Relaxed structures from a DFT study of these cases:
- an O vacancy with 2 N in place of 2 O beside it near the interface of Al2O3 on Si(001)
- an O vacancy near the interface of Al2O3 on Si(001)

They can include metastable forms and reference structures, such as a clean host or a free molecule. Learned potentials proposed many of the starting structures, and made any amorphous part.

A periodic cell (Al54H4N2O90Si104, charge -2), relaxed in r2SCAN:
254
Lattice="10.8885 0 0 0 10.8885 0 0.0498 0.3116 31.9149" pbc="T T T"
O 1.437 4.242 0.044
O 4.042 7.101 0.097
Si 8.365 2.586 0.543
Si 0.23 5.299 0.532
Si 5.108 5.924 0.528
Si 6.009 10.435 0.497
Si 7.742 8.768 0.629
Si 10.702 0.454 0.671
Si 2.558 3.19 0.684
Si 3.047 8.261 0.706
Si 6.877 1.338 1.841
Si 1.392 6.963 1.8
Si 6.814 6.975 1.829
Si 9.567 4.164 1.877
Si 9.507 9.7 1.866
Si 1.438 1.552 1.955
Si 4.11 4.337 1.969
Si 4.32 9.677 1.998
Si 5.526 2.843 3.144
Si 2.854 0.158 3.229
Si 8.215 5.596 3.158
Si 0.048 8.319 3.163
Si 8.225 0.136 3.341
Si 0.018 2.858 3.322
Si 2.721 5.659 3.303
Si 5.557 8.268 3.369
Si 6.872 4.217 4.535
Si 1.436 9.671 4.545
Si 4.174 1.538 4.593
Si 1.401 4.247 4.64
Si 9.577 6.959 4.554
Si 9.584 1.496 4.682
Si 4.126 6.952 4.668
Si 6.902 9.64 4.701
Si 5.516 5.556 5.946
Si 0.097 0.121 5.961
Si 5.515 0.161 5.984
Si 2.794 2.876 5.964
Si 8.211 2.893 5.97
Si 0.043 5.616 5.968
Si 2.771 8.334 5.975
Si 8.271 8.283 6.01
Si 1.443 1.492 7.328
Si 4.165 4.219 7.325
Si 9.584 4.241 7.331
Si 6.877 6.914 7.33
Si 1.426 6.962 7.34
Si 4.142 9.68 7.334
Si 9.638 9.662 7.34
Si 6.875 1.524 7.351
Si 2.79 0.134 8.707
Si 8.274 0.154 8.678
Si 0.064 2.857 8.673
Si 5.503 2.874 8.711
Si 2.814 5.588 8.675
Si 8.238 5.58 8.713
Si 0.088 8.318 8.717
Si 5.519 8.302 8.674
Si 1.451 4.207 10.013
Si 6.911 9.669 10.012
Si 4.151 1.488 10.055
Si 9.617 1.5 10.087
Si 6.886 4.217 10.075
Si 4.177 6.936 10.059
Si 9.607 6.962 10.056
Si 1.437 9.668 10.096
Si 5.574 0.152 11.366
Si 2.763 2.825 11.4
Si 8.223 2.841 11.444
Si 0.102 5.581 11.354
Si 5.568 5.609 11.439
Si 2.809 8.289 11.422
Si 8.252 8.334 11.416
Si 0.086 0.142 11.483
Si 4.202 4.147 12.677
Si 9.596 4.279 12.701
Si 4.223 9.681 12.691
Si 6.867 1.468 12.838
Si 1.428 6.912 12.765
Si 6.934 7 12.825
Si 9.572 9.684 12.841
Si 1.427 1.512 12.873
Si 2.854 5.477 13.987
Si 10.803 2.901 14.142
Si 8.299 5.587 14.145
Si 0.056 8.274 14.137
Si 5.549 8.395 14.135
Si 2.96 11.021 14.104
Si 5.548 2.901 14.159
Si 8.2 11.015 14.279
Si 4.27 6.809 15.275
Si 1.571 9.596 15.342
Si 7.186 3.982 15.441
Si 1.486 4.142 15.356
Si 4.28 1.484 15.617
Si 9.652 6.925 15.62
Si 9.446 1.588 15.67
Si 6.822 9.689 15.72
Si 0.56 0.547 16.337
Si 5.932 5.641 16.501
Si 2.251 2.241 16.558
Si 2.758 7.99 16.597
Si 0.532 5.759 16.729
Si 8.013 8.044 16.984
Si 5.893 0.541 17.185
O 6.949 6.785 17.18
O 1.606 6.946 17.151
H 5.152 5.083 17.628
O 3.664 8.648 17.728
H 0.278 0.277 17.782
Si 8.216 1.708 17.811
O 2.14 2.349 18.222
O 0.335 5.004 18.165
O 8.482 8.694 18.387
O 8.1 3.171 18.494
N 5.295 10.889 18.819
Al 4.727 9.036 18.961
N 8.6 0.676 19.249
Al 1.547 0.853 19.227
Al 0.936 3.635 19.22
O 1.472 10.04 19.267
O 5.985 7.9 19.404
O 0.256 2.042 19.649
O 2.34 4.622 19.662
Al 6.792 0.723 19.773
O 5.236 4.852 19.797
Al 1.019 6.076 19.796
O 7.825 5.531 19.856
Al 6.213 6.231 19.872
Al 8.668 9.627 19.866
O 10.49 7.205 19.999
Al 7.541 3.714 20.132
O 2.052 7.396 20.209
Al 0.912 8.748 20.335
O 6.402 2.305 20.383
O 2.771 1.038 20.545
O 0.075 4.678 20.545
Al 4.268 11.022 20.548
Al 9.728 1.565 20.559
Al 3.777 4.489 20.582
Al 9.042 6.541 20.688
O 4.442 9.293 20.72
O 10.153 9.675 20.778
O 7.109 10.227 20.859
Al 6.159 8.587 21.144
O 8.953 3.065 21.177
O 8.083 8.034 21.176
O 4.02 3.071 21.644
O 5.944 6.749 21.636
O 5.118 0.715 21.984
O 10.51 0.96 22.034
Al 2.681 1.964 22.039
O 3.326 5.506 22.049
Al 5.726 2.51 22.114
O 6.831 4.065 22.084
O 1.355 9.319 22.142
Al 10.378 4.393 22.158
O 8.99 5.626 22.256
O 1.392 3.165 22.385
Al 10.609 10.068 22.489
Al 4.571 6.526 22.682
Al 6.678 10.868 22.828
O 7.271 1.652 22.929
Al 8.247 8.428 22.936
O 6.23 9.059 22.905
Al 8.239 3.094 22.965
Al 2.101 4.668 22.992
Al 7.205 5.546 23.118
O 0.631 5.591 23.07
O 10.015 8.316 23.213
O 2.103 0.962 23.347
O 3.943 7.991 23.316
O 8.368 10.207 23.3
Al 2.386 8.776 23.402
Al 0.331 1.808 23.525
O 9.973 3.156 23.481
O 5.444 5.62 23.912
O 5.218 2.77 23.974
Al 10.887 6.989 23.962
O 7.665 7.11 23.981
Al 4.968 9.182 24.311
O 10.736 10.862 24.258
O 7.875 4.323 24.356
O 2.929 4.164 24.452
O 5.699 10.834 24.505
O 1.456 7.813 24.579
Al 4.706 4.268 24.674
O 3.128 9.761 24.765
Al 9.13 10.482 24.864
Al 2.076 0.457 25.08
Al 5.037 1.43 25.063
O 0.978 2.08 25.334
O 10.223 6.165 25.376
Al 8.834 5.066 25.596
Al 7.381 7.681 25.647
O 3.404 1.577 25.683
O 5.7 8.298 25.694
O 8.546 9.04 25.74
Al 2.29 3.148 25.843
O 8.552 0.606 26.219
Al 1.996 8.477 26.174
O 1.38 10.241 26.448
O 5.848 2.03 26.546
O 4.498 4.395 26.467
O 7.705 6.118 26.474
O 1.827 4.907 26.63
O 9.843 4.244 26.829
O 3.453 7.466 26.775
Al 0.249 5.777 26.926
Al 3.39 5.734 27.059
Al 7.326 1.385 27.166
O 0.784 7.55 27.178
Al 8.209 9.769 27.389
Al 5.176 8.135 27.451
O 2.76 2.902 27.711
Al 4.722 2.894 27.657
O 7.23 8.32 27.745
Al 0.381 10.885 27.755
Al 9.644 2.992 27.998
O 9.915 9.746 27.999
O 7.933 2.664 28.174
Al 7.602 6.619 28.195
O 7.025 10.914 28.224
O 10.589 1.539 28.35
O 5.639 6.563 28.284
O 4.655 9.443 28.417
Al 10.639 8.155 28.49
O 9.422 6.918 28.556
O 0.486 5.268 28.697
O 4.429 1.379 28.784
Al 1.886 4.23 28.777
O 3.308 5.3 28.84
Al 2.701 1.572 28.938
O 5.591 3.796 28.948
O 1.794 10.972 28.927
Al 5.438 10.778 29.13
O 7.945 5.246 29.311
Al 4.984 5.411 29.418
Al 7.27 3.655 29.532
Al 9.797 5.432 29.63
O 9.88 3.535 29.686
O 1.63 2.74 29.845
O 0.578 8.601 29.888
Al 10.85 2.107 30.172
Al 1.418 9.965 30.367
O 5.702 10.938 30.848
O 0.414 0.458 31.025
O 5.522 5.55 31.033
O 7.524 3.166 31.154
O 10.278 6.028 31.184
H 8.203 8.708 31.154
H 3.405 2.874 31.507
O 2.634 9.63 31.495
O 9.787 1.997 31.874

A periodic cell (Al54H4N2O90Si104, charge -1, net moment 1 μB), relaxed in r2SCAN:
254
Lattice="10.8885 0 0 0 10.8885 0 0.0498 0.3116 31.9149" pbc="T T T"
O 1.405 4.206 0.074
O 4.008 7.082 0.116
Si 8.354 2.579 0.538
Si 0.211 5.283 0.539
Si 5.086 5.914 0.534
Si 5.995 10.421 0.497
Si 7.719 8.745 0.639
Si 10.685 0.455 0.658
Si 2.534 3.162 0.703
Si 3.019 8.247 0.722
Si 6.856 1.328 1.838
Si 1.365 6.944 1.815
Si 6.783 6.96 1.845
Si 9.538 4.154 1.884
Si 9.487 9.689 1.86
Si 1.408 1.532 1.973
Si 4.087 4.319 1.975
Si 4.298 9.664 2.004
Si 2.818 0.13 3.237
Si 5.493 2.816 3.152
Si 8.177 5.572 3.169
Si 0.01 8.298 3.17
Si 8.194 0.115 3.34
Si 10.87 2.838 3.329
Si 2.69 5.634 3.313
Si 5.522 8.249 3.379
Si 6.832 4.191 4.547
Si 4.133 1.51 4.601
Si 1.364 4.222 4.649
Si 9.536 6.935 4.564
Si 1.396 9.646 4.554
Si 9.547 1.473 4.687
Si 4.089 6.931 4.677
Si 6.867 9.618 4.707
Si 0.05 0.093 5.971
Si 5.465 0.124 5.991
Si 2.747 2.841 5.974
Si 8.169 2.861 5.979
Si 5.47 5.527 5.957
Si 10.885 5.584 5.976
Si 2.726 8.306 5.982
Si 8.222 8.251 6.021
Si 1.392 1.461 7.344
Si 6.825 1.486 7.347
Si 4.114 4.187 7.332
Si 9.537 4.209 7.346
Si 1.38 6.933 7.34
Si 6.827 6.881 7.349
Si 9.588 9.629 7.348
Si 4.09 9.643 7.354
Si 2.733 0.098 8.727
Si 8.203 0.107 8.68
Si 5.459 2.837 8.704
Si 10.892 2.818 8.695
Si 8.186 5.542 8.732
Si 2.754 5.552 8.678
Si 0.038 8.281 8.719
Si 5.454 8.253 8.699
Si 1.382 4.193 10.025
Si 6.84 9.629 10.03
Si 4.106 1.467 10.05
Si 9.531 1.452 10.089
Si 6.833 4.163 10.087
Si 4.113 6.871 10.085
Si 9.555 6.934 10.063
Si 1.37 9.627 10.113
Si 5.502 0.121 11.379
Si 2.719 2.814 11.38
Si 0.022 5.55 11.386
Si 2.737 8.228 11.433
Si 8.191 8.29 11.423
Si 8.148 2.781 11.475
Si 5.509 5.523 11.464
Si 10.865 10.975 11.48
Si 4.145 4.077 12.744
Si 9.532 4.209 12.731
Si 4.157 9.624 12.677
Si 1.348 1.495 12.771
Si 1.354 6.87 12.804
Si 6.902 6.911 12.814
Si 6.801 1.399 12.89
Si 9.464 9.639 12.885
Si 2.808 5.456 14.031
Si 2.778 10.964 13.984
Si 10.824 2.868 14.115
Si 5.554 8.361 14.076
Si 5.379 2.698 14.247
Si 8.252 5.519 14.198
Si 10.812 8.204 14.175
Si 8.104 10.967 14.378
Si 4.181 6.925 15.24
Si 1.355 9.674 15.296
Si 1.458 4.121 15.409
Si 6.799 4.138 15.464
Si 4.035 1.198 15.618
Si 9.457 1.608 15.623
Si 9.587 6.835 15.713
Si 6.717 9.549 15.796
Si 0.429 0.548 16.499
Si 2.717 8.217 16.473
Si 2.174 2.188 16.602
Si 5.642 5.777 16.638
Si 0.608 5.813 16.776
Si 7.867 2.748 17.015
O 1.667 7.081 17.104
Si 7.929 7.928 17.068
Si 4.971 10.495 17.255
O 6.771 6.746 17.43
O 3.76 9.085 17.557
H 4.777 5.173 17.669
H 0.207 11.016 17.916
O 0.515 5.064 18.228
O 2.263 2.307 18.256
O 8.539 8.539 18.429
O 7.987 3.404 18.46
N 5.274 0.219 18.769
Al 1.168 3.56 19.279
O 1.92 9.923 19.31
Al 1.739 0.816 19.375
Al 3.606 8.658 19.423
N 8.635 0.509 19.518
O 2.593 4.664 19.531
O 5.378 7.922 19.484
Al 6.882 0.827 19.613
O 0.376 1.982 19.657
O 5.515 4.853 19.792
O 7.907 5.764 19.836
Al 1.249 6.007 19.752
Al 6.255 6.418 19.799
O 2.326 7.475 19.845
Al 8.877 9.631 19.8
Al 7.414 3.881 20.147
O 10.775 7.16 20.144
O 6.407 2.338 20.394
Al 1.002 8.712 20.364
Al 9.741 1.579 20.522
Al 3.986 4.531 20.545
Al 4.56 0.221 20.592
O 2.98 1.105 20.558
O 0.424 4.6 20.603
Al 9.111 6.755 20.67
O 10.403 9.65 20.655
O 4.143 9.42 20.942
O 8.135 8.321 21.044
O 6.46 10.516 20.963
O 8.994 3.167 21.065
Al 5.871 8.745 21.127
O 6.026 6.855 21.618
O 4.158 3.239 21.692
O 3.386 5.624 21.938
O 10.568 0.94 21.99
O 6.925 4.152 22.042
Al 10.417 4.51 22.094
O 1.433 9.159 22.104
Al 3.074 1.835 22.174
Al 5.799 2.612 22.158
O 9.091 5.77 22.176
O 4.838 0.961 22.262
O 1.686 3.039 22.458
Al 10.713 10.057 22.462
Al 4.662 6.556 22.685
Al 6.641 10.943 22.837
O 7.298 1.719 22.89
Al 8.347 3.115 22.873
Al 2.22 4.651 22.913
Al 8.201 8.531 22.883
O 6.225 9.093 22.911
O 0.739 5.616 23.023
Al 7.298 5.605 23.095
O 10.008 8.342 23.105
O 2.148 0.79 23.305
O 10.102 3.199 23.324
O 8.348 10.283 23.254
Al 0.503 1.854 23.376
O 3.996 7.982 23.364
Al 2.47 8.821 23.437
O 5.546 5.65 23.886
Al 0.045 7.032 23.899
O 7.721 7.17 23.935
O 5.348 2.871 24.034
O 10.789 10.791 24.217
O 8.024 4.37 24.267
O 3.022 4.285 24.445
Al 5.018 9.206 24.356
O 5.773 10.864 24.546
O 1.465 7.887 24.57
Al 4.788 4.347 24.711
O 3.209 9.751 24.831
Al 9.165 10.516 24.811
Al 5.101 1.481 25.049
Al 2.107 0.473 25.064
O 1.044 2.11 25.231
O 10.292 6.197 25.333
O 3.447 1.626 25.596
Al 8.911 5.096 25.565
Al 7.442 7.704 25.621
O 5.758 8.296 25.697
O 8.587 9.072 25.696
Al 2.343 3.183 25.777
O 8.592 0.629 26.19
Al 2.05 8.515 26.167
O 7.758 6.13 26.434
O 1.428 10.285 26.445
O 4.565 4.444 26.489
O 5.879 2.046 26.56
O 1.87 4.914 26.635
O 9.898 4.267 26.801
O 3.5 7.485 26.771
Al 0.297 5.813 26.908
Al 3.43 5.76 27.056
Al 7.367 1.399 27.151
O 0.839 7.577 27.174
Al 5.23 8.145 27.448
Al 8.255 9.792 27.352
O 2.811 2.9 27.668
Al 4.764 2.918 27.663
O 7.293 8.332 27.717
Al 0.414 10.903 27.744
Al 9.684 3.018 27.974
O 9.954 9.763 27.977
O 7.976 2.684 28.151
Al 7.649 6.628 28.166
O 7.073 10.929 28.212
O 10.632 1.564 28.321
O 5.698 6.581 28.288
O 4.705 9.454 28.409
O 9.471 6.922 28.523
Al 10.674 8.173 28.474
Al 1.926 4.24 28.716
O 0.522 5.28 28.683
O 4.467 1.393 28.784
O 3.348 5.31 28.83
Al 2.738 1.582 28.913
O 1.819 10.985 28.932
O 5.634 3.81 28.953
Al 5.482 10.793 29.117
O 7.987 5.26 29.293
Al 5.024 5.425 29.412
Al 7.317 3.667 29.516
Al 9.837 5.444 29.611
O 9.909 3.544 29.674
O 1.669 2.76 29.808
O 0.582 8.617 29.892
Al 10.892 2.126 30.143
Al 1.426 9.979 30.365
O 5.713 10.93 30.846
O 0.422 0.482 31.017
O 5.525 5.56 31.042
O 7.531 3.176 31.145
O 10.283 6.025 31.184
H 8.175 8.672 31.169
H 3.376 2.829 31.535
O 2.61 9.63 31.526
O 9.775 1.999 31.88

A periodic cell (Al54H4N2O90Si104, charge -1, net moment 1 μB), relaxed in r2SCAN:
254
Lattice="10.8885 0 0 0 10.8885 0 0.0498 0.3116 31.9149" pbc="T T T"
O 1.444 4.252 0.036
O 4.038 7.106 0.098
Si 8.364 2.588 0.544
Si 0.232 5.303 0.525
Si 5.105 5.929 0.525
Si 6.005 10.437 0.491
Si 7.74 8.771 0.627
Si 10.697 0.45 0.671
Si 2.56 3.196 0.68
Si 3.041 8.266 0.702
Si 6.872 1.341 1.839
Si 1.388 6.968 1.798
Si 6.811 6.979 1.826
Si 1.436 1.556 1.947
Si 9.568 4.168 1.873
Si 9.501 9.702 1.87
Si 4.108 4.344 1.969
Si 4.315 9.683 1.994
Si 5.523 2.847 3.142
Si 2.851 0.165 3.224
Si 8.213 5.6 3.154
Si 0.044 8.322 3.164
Si 8.219 0.14 3.341
Si 0.016 2.86 3.318
Si 2.717 5.665 3.301
Si 5.552 8.273 3.364
Si 6.87 4.222 4.533
Si 1.433 9.678 4.541
Si 4.17 1.544 4.59
Si 1.398 4.252 4.637
Si 9.573 6.963 4.553
Si 9.581 1.501 4.679
Si 4.121 6.958 4.666
Si 6.897 9.645 4.699
Si 5.512 5.562 5.942
Si 0.094 0.127 5.959
Si 5.51 0.166 5.98
Si 2.79 2.881 5.961
Si 8.209 2.898 5.968
Si 0.039 5.62 5.965
Si 2.767 8.342 5.971
Si 8.266 8.288 6.008
Si 1.44 1.498 7.326
Si 6.871 1.528 7.347
Si 4.16 4.226 7.321
Si 9.581 4.246 7.329
Si 6.872 6.92 7.328
Si 1.421 6.969 7.334
Si 4.137 9.687 7.332
Si 9.635 9.666 7.337
Si 2.787 0.141 8.706
Si 8.271 0.159 8.674
Si 0.061 2.863 8.673
Si 5.499 2.881 8.705
Si 2.808 5.596 8.67
Si 8.235 5.586 8.708
Si 0.085 8.324 8.714
Si 5.513 8.31 8.671
Si 1.442 4.223 10.012
Si 6.905 9.677 10.009
Si 4.147 1.5 10.052
Si 9.613 1.505 10.084
Si 6.882 4.223 10.067
Si 4.167 6.946 10.056
Si 9.601 6.968 10.05
Si 1.433 9.676 10.094
Si 5.569 0.162 11.363
Si 2.757 2.841 11.395
Si 8.216 2.848 11.438
Si 0.092 5.592 11.359
Si 5.567 5.617 11.427
Si 2.802 8.296 11.424
Si 8.251 8.341 11.408
Si 0.08 0.146 11.481
Si 4.195 4.173 12.671
Si 9.597 4.269 12.706
Si 4.227 9.682 12.685
Si 6.884 1.46 12.835
Si 1.419 6.921 12.771
Si 6.926 7.008 12.813
Si 9.567 9.683 12.838
Si 1.427 1.52 12.861
Si 2.851 5.5 13.999
Si 2.957 0.14 14.091
Si 5.493 2.851 14.132
Si 10.821 2.912 14.147
Si 8.334 5.629 14.138
Si 5.57 8.421 14.134
Si 0.037 8.274 14.153
Si 8.198 10.996 14.286
Si 4.21 6.911 15.266
Si 1.537 9.64 15.33
Si 1.486 4.165 15.369
Si 6.93 4.224 15.352
Si 4.269 1.467 15.622
Si 9.467 1.579 15.652
Si 9.626 6.946 15.666
Si 6.79 9.723 15.747
Si 0.564 0.583 16.351
Si 2.263 2.268 16.563
Si 5.775 5.786 16.608
Si 2.717 8.082 16.617
Si 0.53 5.783 16.74
Si 7.949 8.07 17.002
O 1.58 6.995 17.144
Si 5.863 0.591 17.239
O 6.861 6.848 17.27
H 5.004 5.17 17.706
H 0.284 0.291 17.792
Si 8.169 1.761 17.782
O 3.59 8.663 17.818
O 2.175 2.363 18.228
O 0.405 5.042 18.199
O 8.049 3.236 18.44
O 8.441 8.664 18.42
N 5.276 0.367 18.824
N 8.596 0.732 19.214
Al 1.555 0.848 19.238
Al 1.042 3.627 19.222
O 1.487 10.015 19.276
Al 3.742 8.264 19.479
O 0.277 2.06 19.619
O 2.476 4.672 19.595
O 5.472 7.662 19.594
Al 6.785 0.805 19.775
Al 1.142 6.049 19.761
Al 8.604 9.679 19.839
O 5.387 4.724 19.853
O 7.897 5.585 19.859
Al 6.249 6.176 20.032
O 2.236 7.472 20.015
Al 7.549 3.768 20.121
O 10.67 7.209 20.114
Al 0.825 8.785 20.342
Al 4.305 11.062 20.393
O 2.773 1.042 20.527
Al 9.738 1.617 20.532
O 6.509 2.353 20.462
Al 3.873 4.425 20.586
O 0.25 4.67 20.569
Al 9.095 6.61 20.708
O 10.103 9.678 20.737
O 7.039 10.199 20.734
O 4.264 9.357 20.783
O 9.009 3.143 21.147
O 8.041 8.042 21.108
Al 6.016 8.655 21.067
O 4.053 3.043 21.666
O 6.043 6.643 21.791
O 5.147 0.722 21.915
O 10.51 0.949 21.985
O 3.363 5.497 22.013
Al 2.739 1.898 22.059
Al 5.77 2.512 22.135
O 6.87 4.081 22.124
Al 10.394 4.405 22.133
O 1.307 9.236 22.098
O 9.06 5.676 22.248
O 1.452 3.106 22.393
Al 10.551 10.057 22.477
Al 4.597 6.475 22.765
O 6.178 9.072 22.836
Al 6.639 10.886 22.833
O 7.308 1.651 22.944
Al 8.181 8.422 22.89
Al 8.261 3.113 22.974
Al 2.132 4.631 22.974
O 0.68 5.589 23.056
Al 7.188 5.573 23.132
O 9.969 8.302 23.152
O 2.107 0.877 23.331
O 3.915 7.962 23.29
O 8.327 10.194 23.255
O 10.004 3.156 23.447
Al 2.368 8.789 23.392
Al 0.345 1.79 23.492
Al 10.862 6.982 23.924
O 5.242 2.745 23.989
O 5.44 5.598 24.012
O 7.651 7.131 23.985
O 10.685 10.859 24.212
O 7.909 4.341 24.35
Al 4.945 9.172 24.293
O 2.95 4.139 24.44
O 5.688 10.826 24.484
O 1.412 7.848 24.558
Al 4.713 4.224 24.719
O 3.14 9.747 24.752
Al 9.083 10.498 24.834
Al 2.097 0.455 25.085
Al 5.044 1.414 25.086
O 0.993 2.06 25.299
O 10.225 6.167 25.358
Al 8.84 5.077 25.603
O 3.409 1.573 25.69
Al 7.374 7.69 25.656
O 5.684 8.296 25.672
O 8.53 9.058 25.719
Al 2.276 3.154 25.845
O 8.534 0.619 26.2
Al 1.975 8.465 26.164
O 1.373 10.239 26.425
O 4.476 4.364 26.496
O 7.702 6.119 26.47
O 5.841 2.019 26.565
O 1.822 4.913 26.581
O 9.849 4.246 26.824
O 3.438 7.453 26.761
Al 0.255 5.768 26.91
Al 3.369 5.721 27.061
Al 7.327 1.389 27.178
O 0.775 7.543 27.172
Al 5.156 8.127 27.431
Al 8.204 9.77 27.377
O 2.718 2.896 27.721
Al 4.704 2.88 27.677
O 7.224 8.314 27.711
Al 0.372 10.882 27.739
Al 9.644 2.998 27.998
O 9.909 9.742 27.984
O 7.934 2.669 28.177
Al 7.594 6.615 28.189
O 7.026 10.91 28.225
O 10.586 1.538 28.34
O 5.629 6.561 28.276
O 4.651 9.441 28.396
Al 10.629 8.15 28.484
O 9.413 6.916 28.553
O 0.489 5.258 28.686
O 4.408 1.37 28.785
Al 1.878 4.214 28.83
O 3.295 5.29 28.845
Al 2.679 1.557 28.941
O 1.776 10.955 28.918
O 5.581 3.788 28.959
Al 5.432 10.771 29.124
O 7.939 5.244 29.307
Al 4.977 5.409 29.416
Al 7.262 3.655 29.536
Al 9.794 5.431 29.624
O 9.883 3.534 29.686
O 1.623 2.717 29.875
O 0.565 8.587 29.887
Al 10.834 2.094 30.174
Al 1.401 9.952 30.363
O 5.697 10.932 30.842
O 0.395 0.444 31.022
O 5.517 5.556 31.03
O 7.523 3.169 31.156
O 10.279 6.027 31.177
H 8.206 8.709 31.155
H 3.417 2.886 31.509
O 2.623 9.631 31.49
O 9.782 1.995 31.876
